[DFT (r2SCAN)] Al1 Mo1 Ru2 (space group P4/mmm): absorption cross section per particle volume (C_abs/V) for a small sphere immersed in water, 400 to 700 nm = 8.4 μm²/μm³, absorption cross section per particle volume (C_abs/V) for a small sphere immersed in water, 700 to 1350 nm = 3.7 μm²/μm³
[r²SCAN shifted to the HSE06 gap] Bi6 Ga1 Nb3 O18 (space group P1): optical absorption edge at 1 μm⁻¹ (direct transitions only) = 4.33 eV, calculated onset energy in excess of the band gap Eg = 0.71 eV, optical absorption edge at 10 μm⁻¹ (direct transitions only) = 4.79 eV, α_direct at λ = 589 nm = 0.00 per μm, ideal solar cell efficiency for a 0.5 μm thick absorber with direct absorption only = 0.0 %
[r²SCAN+rVV10] I7 Rh3 Se1 (space group P3m1): heat of formation = -0.34 eV/atom
[r²SCAN+rVV10] Cs1 H4 I3 (space group C2/m): average Bader volume per Cs atom = 39.5 Å^3, average Bader volume per H atom = 10.4 Å^3, average Bader volume per I atom = 51.9 Å^3
[DFT (r2SCAN)] Sc8Co2Ag (space group Imm2): atomic volume = 20.2 Å^3/atom
[DFT (r2SCAN)] Al1 Zn3 Zr2 (space group Pmm2): second-order elastic constant C11 = 178 GPa, second-order elastic constant C12 = 74.6 GPa, second-order elastic constant C13 = 74.0 GPa, second-order elastic constant C22 = 230 GPa, second-order elastic constant C23 = 54.9 GPa, second-order elastic constant C33 = 233 GPa
[r²SCAN+U] Mn2 O10 P3 (space group P-1): atomic volume = 15.3 Å^3/atom
[r²SCAN+rVV10] Pa6CCl15 (space group I4mm): site-resolved magnetic moment (C) = -0.04 μB
[DFT (r2SCAN)] Ag6 Cl1 F3 Mo2 O7 (space group P3m1): me* (∥ ab) = 0.74 m_0, electron effective mass along [001] = 1.4 m_0
[DFT (r2SCAN)] Ba3 In4 Rh2 (space group C2/m): second-order elastic constant C46 = 6.3 GPa
[DFT (r2SCAN)] Pt6 Rh1 Ru1 (space group C2/m): product of resistivity and electron mean free path along the least favourable axis = 7.85 ×10⁻¹⁶ Ω m², spin polarization of the current = 22 %
[r²SCAN+rVV10] GeAs (space group R3m): G = 25.5 GPa, Young's modulus = 61.9 GPa, Poisson coefficient = 0.21, density = 5.08 g/cm3, hydrostatic bulk modulus = 25.9 GPa, universal anisotropy = 4.1; vs measured: GeAs (tetragonal high-pressure phase (distorted NaCl), quenched, I4mm): density 6.1 g/cm³ (X-ray density)